Computed values

* tetragonal MgPt6Sn (P4/mmm): r²SCAN number of 5d electrons per platinum atom in filled states 9.0, centroid of the occupied Pt 5d PDOS (EF = 0) -3.30 eV, number of 5s electrons per tin atom in filled states 1.5, centroid of the occupied Sn 5s PDOS (EF = 0) -7.72 eV, number of 5p electrons per tin atom in filled states 2.5, centroid of the occupied Sn 5p PDOS (EF = 0) -5.20 eV
* monoclinic Sc6Zn3Al (P21/m): r²SCAN number of 3d electrons per scandium atom in filled states 2.0, centroid of the occupied Sc 3d PDOS (EF = 0) -1.36 eV, number of 3d electrons per zinc atom in filled states 9.9, centroid of the occupied Zn 3d PDOS (EF = 0) -7.19 eV, number of 3p electrons per aluminum atom in filled states 2.8, centroid of the occupied Al 3p PDOS (EF = 0) -2.04 eV
* triclinic C6H12N6O10Zn (P-1): r2SCAN+rVV10 number of 3d electrons per zinc atom in filled states 10, occupied Zn 3d band centre relative to the VBM -4.06 eV, number of 2p electrons per carbon atom in filled states 2.5, occupied C 2p band centre relative to the VBM -5.35 eV, number of 2p electrons per oxygen atom in filled states 4.7, occupied O 2p band centre relative to the VBM -3.61 eV
* La3Mg3PtIn2 (P-62m): r²SCAN number of 5s electrons per indium atom in filled states 1.3, centroid of the occupied In 5s PDOS (EF = 0) -5.24 eV, number of 5p electrons per indium atom in filled states 2.7, centroid of the occupied In 5p PDOS (EF = 0) -1.13 eV
* orthorhombic LaAuSnTe3 (Cmcm): r2SCAN+rVV10 number of 5d electrons per lanthanum atom in filled states 2.0, number of 4f electrons per lanthanum atom in filled states 0.2, occupied La 4f band centre relative to the VBM -1.47 eV, number of 5d electrons per gold atom in filled states 9.7, occupied Au 5d band centre relative to the VBM -4.25 eV, number of 5s electrons per tin atom in filled states 1.9
* tetragonal Li2AgIn8 (P4/mmm): r²SCAN number of 4d electrons per silver atom in filled states 9.7, centroid of the occupied Ag 4d PDOS (EF = 0) -5.71 eV, number of 5s electrons per indium atom in filled states 1.2, centroid of the occupied In 5s PDOS (EF = 0) -5.19 eV, number of 5p electrons per indium atom in filled states 2.0, centroid of the occupied In 5p PDOS (EF = 0) -3.28 eV
* tetragonal Zr2SiAsTe2 (P-4m2): r2SCAN+rVV10 number of 4p electrons per arsenic atom in filled states 3.5, centroid of the occupied As 4p PDOS (EF = 0) -4.47 eV, number of 5s electrons per tellurium atom in filled states 1.8, centroid of the occupied Te 5s PDOS (EF = 0) -11.63 eV, number of 5p electrons per tellurium atom in filled states 4.4, centroid of the occupied Te 5p PDOS (EF = 0) -3.19 eV
* K3SbSe3 (P213): r2SCAN+rVV10 number of 3p electrons per potassium atom in filled states 6.0, occupied K 3p band centre relative to the VBM -13.12 eV, number of 5s electrons per antimony atom in filled states 1.7, occupied Sb 5s band centre relative to the VBM -8.26 eV, number of 5p electrons per antimony atom in filled states 2.7, number of 4p electrons per selenium atom in filled states 5.0
* tetragonal SrScB12 (P4/mmm): r²SCAN number of 3d electrons per scandium atom in filled states 1.5, centroid of the occupied Sc 3d PDOS (EF = 0) -2.77 eV, number of 2p electrons per boron atom in filled states 2.5, centroid of the occupied B 2p PDOS (EF = 0) -5.40 eV
* hexagonal YbRe3O12 (P63/m): r²SCAN number of 5d electrons per ytterbium atom in filled states 1.1, occupied Yb 5d band centre relative to the VBM -3.48 eV, number of 4f electrons per ytterbium atom in filled states 13, occupied Yb 4f band centre relative to the VBM -1.27 eV, number of 5d electrons per rhenium atom in filled states 3.8, occupied Re 5d band centre relative to the VBM -4.15 eV
* cubic ScCu4Ag (F-43m): r²SCAN number of 3d electrons per scandium atom in filled states 2.0, centroid of the occupied Sc 3d PDOS (EF = 0) -2.27 eV, number of 3d electrons per copper atom in filled states 9.8, centroid of the occupied Cu 3d PDOS (EF = 0) -3.13 eV, number of 4d electrons per silver atom in filled states 9.8, centroid of the occupied Ag 4d PDOS (EF = 0) -5.15 eV
* LaNi4Al (P-6m2): r²SCAN number of 3p electrons per aluminum atom in filled states 2.3, centroid of the occupied Al 3p PDOS (EF = 0) -3.36 eV
* Y3In2Al4 (C2/m): r²SCAN number of 4d electrons per yttrium atom in filled states 2.3, centroid of the occupied Y 4d PDOS (EF = 0) -2.07 eV, number of 5s electrons per indium atom in filled states 1.0, centroid of the occupied In 5s PDOS (EF = 0) -6.60 eV, number of 5p electrons per indium atom in filled states 2.2, centroid of the occupied In 5p PDOS (EF = 0) -2.90 eV
* orthorhombic Hf3GeC (Cmcm): r²SCAN number of 2p electrons per carbon atom in filled states 3.3, centroid of the occupied C 2p PDOS (EF = 0) -3.47 eV
* TlC3ON3 (C2/c): r²SCAN number of 2p electrons per oxygen atom in filled states 4.3, occupied O 2p band centre relative to the VBM -4.27 eV, number of 2p electrons per nitrogen atom in filled states 3.3, occupied N 2p band centre relative to the VBM -4.74 eV
* C2H6NO4RbS2 (P21/c): r2SCAN+rVV10 number of 2p electrons per nitrogen atom in filled states 4.1, occupied N 2p band centre relative to the VBM -2.47 eV, number of 1s electrons per hydrogen atom in filled states 0.6, occupied H 1s band centre relative to the VBM -4.95 eV, number of 3p electrons per sulfur atom in filled states 1.5, occupied S 3p band centre relative to the VBM -6.29 eV
* tetragonal Ba2AgIn (P4/mmm): r²SCAN number of 5p electrons per indium atom in filled states 3.0, centroid of the occupied In 5p PDOS (EF = 0) -0.89 eV
* orthorhombic Mo5NiRh6 (Immm): r²SCAN number of 4d electrons per molybdenum atom in filled states 5.1, centroid of the occupied Mo 4d PDOS (EF = 0) -2.98 eV, number of 3d electrons per nickel atom in filled states 8.8, centroid of the occupied Ni 3d PDOS (EF = 0) -1.89 eV, number of 4d electrons per rhodium atom in filled states 8.2, centroid of the occupied Rh 4d PDOS (EF = 0) -3.28 eV
* Hf4CoAuP2 (Pm): r²SCAN number of 3p electrons per phosphorus atom in filled states 3.8, centroid of the occupied P 3p PDOS (EF = 0) -4.53 eV
* hexagonal GdV6Sn6 (P6/mmm): r²SCAN number of 5d electrons per gadolinium atom in filled states 2.5, centroid of the occupied Gd 5d PDOS (EF = 0) -2.47 eV, number of 4f electrons per gadolinium atom in filled states 7.0, centroid of the occupied Gd 4f PDOS (EF = 0) -5.31 eV, number of 3d electrons per vanadium atom in filled states 3.9, centroid of the occupied V 3d PDOS (EF = 0) -1.59 eV
* La5CuTi2O7S5 (Pnma): r²SCAN number of 3d electrons per titanium atom in filled states 2.0, occupied Ti 3d band centre relative to the VBM -4.54 eV, number of 2p electrons per oxygen atom in filled states 4.8, occupied O 2p band centre relative to the VBM -3.89 eV, number of 3p electrons per sulfur atom in filled states 4.7, occupied S 3p band centre relative to the VBM -2.28 eV
* tetragonal Y2Rh5Zn2In (P4/mbm): r²SCAN number of 5s electrons per indium atom in filled states 1.1, centroid of the occupied In 5s PDOS (EF = 0) -6.04 eV, number of 5p electrons per indium atom in filled states 2.1, centroid of the occupied In 5p PDOS (EF = 0) -2.83 eV
* tetragonal SrPd8Ga4 (I4/mmm): r²SCAN number of 4d electrons per palladium atom in filled states 9.4, centroid of the occupied Pd 4d PDOS (EF = 0) -2.98 eV, number of 4s electrons per gallium atom in filled states 1.1, centroid of the occupied Ga 4s PDOS (EF = 0) -7.30 eV, number of 4p electrons per gallium atom in filled states 2.2, centroid of the occupied Ga 4p PDOS (EF = 0) -3.87 eV
* tetragonal HfTi2Ni4Sb4 (I-42m): r²SCAN number of 5d electrons per hafnium atom in filled states 3.2, occupied Hf 5d band centre relative to the VBM -2.46 eV, number of 3d electrons per titanium atom in filled states 2.9, occupied Ti 3d band centre relative to the VBM -1.76 eV, number of 3d electrons per nickel atom in filled states 8.9, occupied Ni 3d band centre relative to the VBM -2.04 eV